DFT results

crystal  system  functional  remark  result
interstitial O in amorphous In-Ga-Zn-O with an In:Ga:Zn atomic ratio of 2:1:3  at a site where it rests at charge 0 as a peroxide ion, with O bonded to Zn at 1.95 Å, Zn at 2.13 Å, In at 2.24 Å, and O bonded to Zn at 2.02 Å, Ga at 2.16 Å, Zn at 2.47 Å  DD-PBE0  a learned potential made the glass; not checked against measurements, and a related check on crystals missed; one site in one model; includes a lasting rearrangement of the glass  trap depth Ec − Et (0/2-) 0.90 eV; trap level Et − Ev (0/2-) 2.10 eV
O_i in a-Ga-Zn-O (Ga:Zn = 1:2)  peroxo site (q = 0 geometry), O(1)–Zn 1.92/2.08 Å, O(2)–Ga 1.88 Å, O(2)–Zn 2.03 Å  HISS  a learned potential made the glass; not checked against measurements, and a related check on crystals missed; a single hole may be bound too weakly; one site in one model  trap depth Ec − Et (0/-) 1.34 eV; trap level Et − Ev (0/-) 2.11 eV
interstitial O in amorphous In-Ga-Zn oxide (In:Ga:Zn = 1:3:6)  at a site where it rests at charge 0 as a peroxide ion, with O bonded to Ga at 1.95 Å, Zn at 2.00 Å, Zn at 2.23 Å, and O bonded to In at 2.31 Å, In at 2.36 Å  DD-PBE0  a learned potential made the glass; not checked against measurements, and a related check on crystals missed; one site in one model; includes a lasting rearrangement of the glass  trap depth Ec − Et (0/2-) 1.67 eV; trap level Et − Ev (0/2-) 1.99 eV
H_i in a-Ga-Zn-O (Ga:Zn = 2:1)  realization no. 7 of the 168-atom cell  HSE06  a learned potential made the glass; not checked against measurements; the RPA puts such levels lower in energy  level depth EC − ε(+1/-1) with each charge at its own most stable site (charge -1 limited to the hydride form) -0.25 eV; defect level +1/-1 below EC (positive = below the CBM), with each charge state at its minimum-energy site -0.17 eV
two H at a single O vacancy site in amorphous In Zn oxide with In and Zn in the atomic ratio 1:2  averaged across sites  HSE06 (relaxed in HSE06)  a learned potential made the glass; not checked against measurements; the RPA puts such levels lower in energy  trap depth Ec − Et (2+/0) -0.73 eV; CTL (+2/0) depth from the CBM, including any downhill hop at each charge -0.71 eV
H interstitial in amorphous In2O3  realization no. 3 of the 180-atom cell  HSE06  a learned potential made the glass; not checked against measurements; the RPA puts such levels lower in energy  level depth EC − ε(+1/-1) with each charge at its own most stable site (charge -1 limited to the hydride form) -1.52 eV; defect level +1/-1 below EC (positive = below the CBM), with each charge state at its minimum-energy site -0.69 eV
F_O in amorphous In-Ga-Zn-O (In:Ga:Zn = 1:1:2)  O site originally coordinated by two Zn at 1.97 and 2.07 Å and two In at 2.13 and 2.29 Å  DD-PBE0  a learned potential made the glass; not checked against measurements; one site in one model; the ion has left its site, so it's more like an interstitial near a neutral vacancy; includes a lasting rearrangement of the glass  trap depth Ec − Et (+/-) -0.39 eV
O_i in a-In-Ga-O (In:Ga = 2:1)  site hosting a peroxo group at defect charge 0, one O having Ga neighbors at 1.96 and 2.23 Å, its partner Ga at 1.96 Å and In at 2.28 Å  HISS  a learned potential made the glass; not checked against measurements, and a related check on crystals missed; one site in one model  trap depth Ec − Et (0/2-) 1.27 eV; trap level Et − Ev (0/2-) 2.10 eV
interstitial H in amorphous In-Ga-Zn-O with an In:Ga:Zn atomic ratio of 1:2:1  averaged across sites  HISS  a learned potential made the glass; not checked against measurements; some of its traps are shallow in r2SCAN, and may ionise in a larger cell  trap depth Ec − Et (+/-) -0.20 eV; CTL (+1/-1) depth from the CBM, including any downhill hop at each charge -0.21 eV
N on O's site in amorphous InGaZnO4 (cooled at 270 K/ps)  at an O site originally bonded to Zn at 1.89 Å, Zn at 1.95 Å, Zn at 2.10 Å, In at 2.17 Å  r2SCAN  a learned potential made the glass; not checked against measurements, and a related check on crystals missed; a single hole may be bound too weakly; one site in one model  trap depth Ec − Et (+/0) 0.76 eV; trap depth Ec − Et (0/-) 0.84 eV; trap level Et − Ev (+/0) 0.57 eV; trap level Et − Ev (0/-) 0.49 eV
(O2)_i in amorphous In–Ga–Zn–O (In:Ga:Zn = 2:1:1)  void-adjacent site where it sits as triplet O2 in charge state 0, one O not bonded to any metal, the other bonded to Zn at 2.49 Å  r2SCAN  a learned potential made the glass; not checked against measurements, and a related check on crystals missed; one site in one model; in a larger cell the conduction band may take its electrons  trap depth Ec − Et (0/-) 0.19 eV
peroxide O-O bond arising from self-trapping of holes (net charge +2) in amorphous In-Ga-Zn-O with [In]:[Ga]:[Zn] = 1:4:1  on atoms within a few Å of an O site at the top of the valence band, originally bonded to Ga at 1.84 Å, Zn at 2.04 Å, Ga at 2.18 Å, In at 2.27 Å  HISS  a learned potential made the glass; not checked against measurements, and a related check on crystals missed; one site in one model; includes a lasting rearrangement of the glass  trap depth Ec − Et (2+/0) 2.32 eV; trap level Et − Ev (2+/0) 1.49 eV
N on O's site in amorphous In-Ga oxide (In:Ga = 1:1)  at an O site originally bonded to Ga at 1.81 Å, In at 2.05 Å, In at 2.21 Å  DD-PBE0  a learned potential made the glass; not checked against measurements, and a related check on crystals missed; a single hole may be bound too weakly; one site in one model  trap depth Ec − Et (+/0) 1.11 eV; trap depth Ec − Et (0/-) 1.25 eV; trap level Et − Ev (+/0) 2.42 eV; trap level Et − Ev (0/-) 2.28 eV
interstitially incorporated O2 molecule in amorphous indium-gallium oxide (In:Ga molar ratio of 1:2)  at a site next to a void, relaxing in charge state 0 to triplet O2 with one O–Ga bond of 2.26 Å and the other O not bonded to any metal  HSE06 (relaxed in HSE06)  a learned potential made the glass; not checked against measurements, and a related check on crystals missed; one site in one model  trap depth Ec − Et (0/2-) 0.89 eV; trap depth Ec − Et (0/-) 1.30 eV; trap depth Ec − Et (-/2-) 0.47 eV
F_O in amorphous In-Ga-Zn-O (In:Ga:Zn = 1:3:2)  on a threefold-coordinated O site with Ga (1.82, 1.83 Å) and Zn (1.99 Å) neighbors in the pristine host  r2SCAN  a learned potential made the glass; not checked against measurements; one site in one model; the ion has left its site, so it's more like an interstitial near a neutral vacancy  trap depth Ec − Et (+/-) -0.43 eV
N_O in amorphous In-Ga-Zn-O (In:Ga:Zn = 3:2:1)  on a threefold-coordinated O site with Ga (1.85, 1.88 Å) and In (2.20 Å) neighbors in the pristine host  r2SCAN  a learned potential made the glass; not checked against measurements, and a related check on crystals missed; the RPA puts such levels lower in energy; one site in one model  trap depth Ec − Et (+/-) 0.45 eV